First-principles data

an isolated neutral Cd–Os atom pair (lowest-lying state found, measured from the free-atom dissociation limit) was studied in scalar-relativistic ωB97M-V (remark: not checked against measurements; lacks spin-orbit coupling, which matters here), where its pair interaction energy at an interatomic distance of 1.1 Å equals 175.2 eV, its pair interaction energy at an interatomic distance of 1.2 Å equals 114.3 eV, its pair interaction energy at an interatomic distance of 1.3 Å equals 75.24 eV, its pair interaction energy at an interatomic distance of 1.4 Å equals 50.02 eV, its pair interaction energy at an interatomic distance of 1.5 Å equals 33.47 eV and its pair interaction energy at an interatomic distance of 1.6 Å equals 22.53 eV.
an isolated neutral Sc–Ga atom pair (lowest-lying state found, measured from the free-atom dissociation limit) was studied in scalar-relativistic ωB97M-V (remark: not checked against measurements), where its pair interaction energy at an interatomic distance of 1.1 Å equals 64.10 eV, its pair interaction energy at an interatomic distance of 1.2 Å equals 41.93 eV, its pair interaction energy at an interatomic distance of 1.3 Å equals 27.66 eV, its pair interaction energy at an interatomic distance of 1.4 Å equals 18.45 eV, its pair interaction energy at an interatomic distance of 1.5 Å equals 12.43 eV and its pair interaction energy at an interatomic distance of 1.6 Å equals 8.454 eV.
Within scalar-relativistic ωB97M-V, an isolated neutral Mn–Rh atom pair (lowest-lying state found, measured from the free-atom dissociation limit) (remark: not checked against measurements) is found to have a pair interaction energy at an interatomic distance of 2 Å of -0.876 eV.
Within scalar-relativistic MP2, an isolated neutral Ca–Ru atom pair (lowest-lying state found, measured from the free-atom dissociation limit) (remark: not checked against measurements; less sure, as one determinant describes the pair poorly) is found to have a pair interaction energy at an interatomic distance of 2 Å of -0.695 eV.
Within scalar-relativistic CCSD(T), an isolated pair of neutral Nb and Hf atoms (lowest electronic state found, relative to the separate atoms) (remark: not checked against measurements; lacks spin-orbit coupling, which matters here) is found to have a pair interaction energy at an interatomic distance of 2.2 Å of -2.906 eV.
Within scalar-relativistic ωB97M-V, an isolated neutral Sr–Sn atom pair (lowest-lying state found, measured from the free-atom dissociation limit) (remark: not checked against measurements) is found to have a pair interaction energy at an interatomic distance of 1.3 Å of 73.29 eV, a pair interaction energy at an interatomic distance of 1.4 Å of 50.91 eV, a pair interaction energy at an interatomic distance of 1.5 Å of 35.45 eV, a pair interaction energy at an interatomic distance of 1.6 Å of 24.75 eV, a pair interaction energy at an interatomic distance of 1.8 Å of 12.18 eV and a pair interaction energy at an interatomic distance of 2 Å of 6.072 eV.
Within scalar-relativistic LDA, an isolated neutral Ti–Lu atom pair (lowest-lying state found, measured from the free-atom dissociation limit) (remark: not checked against measurements) is found to have a pair interaction energy at an interatomic distance of 1.3 Å of 28.54 eV, a pair interaction energy at an interatomic distance of 1.4 Å of 16.81 eV, a pair interaction energy at an interatomic distance of 1.5 Å of 9.370 eV, a pair interaction energy at an interatomic distance of 1.6 Å of 4.596 eV, a pair interaction energy at an interatomic distance of 1.8 Å of 0.052 eV and a pair interaction energy at an interatomic distance of 2 Å of -1.649 eV.
an isolated neutral N–Bi atom pair (lowest-lying state found, measured from the free-atom dissociation limit) was studied in scalar-relativistic LDA (remark: not checked against measurements), where its pair interaction energy at an interatomic distance of 0.2 Å equals 9165.9 eV, its pair interaction energy at an interatomic distance of 0.25 Å equals 5715.8 eV, its pair interaction energy at an interatomic distance of 0.3 Å equals 3721.9 eV, its pair interaction energy at an interatomic distance of 0.35 Å equals 2518.7 eV, its pair interaction energy at an interatomic distance of 0.4 Å equals 1771.2 eV and its pair interaction energy at an interatomic distance of 0.45 Å equals 1282.3 eV.
an isolated neutral Ru–Pt atom pair (lowest-lying state found, measured from the free-atom dissociation limit) was studied in scalar-relativistic Hartree-Fock (remark: not checked against measurements), where its pair interaction energy at an interatomic distance of 0.4 Å equals 7777.7 eV, its pair interaction energy at an interatomic distance of 0.45 Å equals 5396.6 eV, its pair interaction energy at an interatomic distance of 0.5 Å equals 3834.1 eV, its pair interaction energy at an interatomic distance of 0.6 Å equals 2088.9 eV, its pair interaction energy at an interatomic distance of 0.7 Å equals 1205.0 eV and its pair interaction energy at an interatomic distance of 0.8 Å equals 704.2 eV.
Within scalar-relativistic CCSD(T), an isolated neutral Mg–P atom pair (lowest-lying state found, measured from the free-atom dissociation limit) (remark: not checked against measurements; less sure, as one determinant describes the pair poorly) is found to have a pair interaction energy at an interatomic distance of 2 Å of 0.553 eV and a pair interaction energy at an interatomic distance of 2.2 Å of -0.063 eV.
an isolated neutral B–Tc atom pair (lowest-lying state found, measured from the free-atom dissociation limit) was studied in scalar-relativistic PBE0 (remark: not checked against measurements), where its pair interaction energy at an interatomic distance of 0.4 Å equals 868.6 eV, its pair interaction energy at an interatomic distance of 0.45 Å equals 625.9 eV, its pair interaction energy at an interatomic distance of 0.5 Å equals 462.4 eV, its pair interaction energy at an interatomic distance of 0.6 Å equals 265.9 eV, its pair interaction energy at an interatomic distance of 0.7 Å equals 156.4 eV and its pair interaction energy at an interatomic distance of 0.8 Å equals 91.51 eV.
Within scalar-relativistic MP2, an isolated neutral He–La atom pair (lowest-lying state found, measured from the free-atom dissociation limit) (remark: not checked against measurements) is found to have a pair interaction energy at an interatomic distance of 2.4 Å of 0.429 eV, a pair interaction energy at an interatomic distance of 2.6 Å of 0.357 eV, a pair interaction energy at an interatomic distance of 2.8 Å of 0.307 eV, a pair interaction energy at an interatomic distance of 3 Å of 0.263 eV and a pair interaction energy at an interatomic distance of 3.25 Å of 0.216 eV.
an isolated pair of neutral Li and Mg atoms (lowest electronic state found, relative to the separate atoms) was studied in scalar-relativistic PBE0 (remark: not checked against measurements), where its pair interaction energy at an interatomic distance of 1.2 Å equals 8.850 eV, its pair interaction energy at an interatomic distance of 1.3 Å equals 6.915 eV, its pair interaction energy at an interatomic distance of 1.4 Å equals 5.467 eV, its pair interaction energy at an interatomic distance of 1.5 Å equals 4.333 eV, its pair interaction energy at an interatomic distance of 1.6 Å equals 3.422 eV and its pair interaction energy at an interatomic distance of 1.8 Å equals 2.097 eV.
Within scalar-relativistic r2SCAN, an isolated neutral Se–Br atom pair (lowest-lying state found, measured from the free-atom dissociation limit) (remark: not checked against measurements) is found to have a pair interaction energy at an interatomic distance of 0.3 Å of 7709.8 eV, a pair interaction energy at an interatomic distance of 0.35 Å of 5171.3 eV, a pair interaction energy at an interatomic distance of 0.4 Å of 3616.1 eV, a pair interaction energy at an interatomic distance of 0.45 Å of 2576.8 eV, a pair interaction energy at an interatomic distance of 0.5 Å of 1888.5 eV and a pair interaction energy at an interatomic distance of 0.6 Å of 1075.4 eV.
an isolated neutral Cr–W atom pair (lowest-lying state found, measured from the free-atom dissociation limit) was studied in scalar-relativistic ωB97M-V (remark: not checked against measurements), where its pair interaction energy at an interatomic distance of 0.7 Å equals 662.2 eV, its pair interaction energy at an interatomic distance of 0.8 Å equals 368.5 eV and its pair interaction energy at an interatomic distance of 0.9 Å equals 209.3 eV.
an isolated neutral Br–Tc atom pair (lowest-lying state found, measured from the free-atom dissociation limit) was studied in scalar-relativistic PBE0 (remark: not checked against measurements), where its pair interaction energy at an interatomic distance of 1.3 Å equals 46.31 eV, its pair interaction energy at an interatomic distance of 1.4 Å equals 29.26 eV, its pair interaction energy at an interatomic distance of 1.5 Å equals 18.02 eV, its pair interaction energy at an interatomic distance of 1.6 Å equals 10.23 eV, its pair interaction energy at an interatomic distance of 1.8 Å equals 1.681 eV and its pair interaction energy at an interatomic distance of 2 Å equals -1.849 eV.